Calculated properties

According to HSE06, the point defect Va_{O} in BABF (BaAl(BO₃)F₂) (P6̄2c, no. 190) (remark: further charges may be stable) has a (2+/0) CTL above the VBM of 3.94 eV, a (2+/0) CTL below the CBM of 4.37 eV, a (0/-) CTL above the VBM of 7.58 eV, a (0/-) CTL below the CBM of 0.72 eV, a (-/2-) CTL above the VBM of 7.66 eV and a (-/2-) CTL below the CBM of 0.64 eV.
At the DD-RSH-CAM level, the point defect Va_{Sb} in Ba₃Sr₃Sb₂N₂ (P6₃/mmc, no. 194) (at (0, 0, 0), Wyckoff 2a) (remark: further charges may be stable) shows a (2+/+) CTL above the VBM of 0.74 eV, a (2+/+) CTL below the CBM of 0.70 eV, a (+/0) CTL above the VBM of 1.43 eV and a (+/0) CTL below the CBM of 0.00 eV.
At the r2SCAN+rVV10 with HSE06 band edges level, the point defect Cr_{Mg} in MgCd₄Te₅ (R3m, no. 160) shows a (+/0) CTL above the VBM of 0.34 eV, a (+/0) CTL below the CBM of 1.44 eV, a (0/-) CTL above the VBM of 1.33 eV and a (0/-) CTL below the CBM of 0.45 eV.
At the HSE06 level, the point defect Al_{Mg} in Mg₂HgS₃ (Fdd2, no. 43) (at (0, 0, 0), Wyckoff 8a) (remark: further charges may be stable) shows a (+/0) CTL above the VBM of 2.70 eV and a (+/0) CTL below the CBM of 0.04 eV.
At the r2SCAN with HSE06 band edges level, the point defect Va_{S} in Au₃SbS₃ (R3c, no. 161) (remark: further charges may be stable) shows a (2+/0) CTL above the VBM of 0.37 eV, a (2+/0) CTL below the CBM of 1.63 eV, a (0/2-) CTL above the VBM of 1.51 eV and a (0/2-) CTL below the CBM of 0.50 eV.
According to r²SCAN, the Mg_{Hf}-W_{Hf} complex in HZO (HfZrO₄) (Pc, no. 7) (ordered alloy structure) has a (+/0) CTL above the VBM of 0.13 eV, a (0/-) CTL above the VBM of 2.82 eV, a (-/2-) CTL above the VBM of 3.18 eV and a (2-/3-) CTL above the VBM of 4.22 eV.
According to HSE06, the point defect Va_{Ca} in orthorhombic dicalcium stannide (crystallographic site 4c, frac. coords. [0.02, 0.25, 0.18]) has a (0/-) CTL above the VBM of 0.00 eV, a (0/-) CTL below the CBM of 0.39 eV, a (-/2-) CTL above the VBM of 0.03 eV and a (-/2-) CTL below the CBM of 0.36 eV.
According to HSE06, the point defect Si_{B} in Ba₃(BO₃)As (P6₃/mmc, no. 194) has a (+/0) CTL above the VBM of 0.64 eV, a (+/0) CTL below the CBM of 1.65 eV, a (0/-) CTL above the VBM of 1.11 eV and a (0/-) CTL below the CBM of 1.19 eV.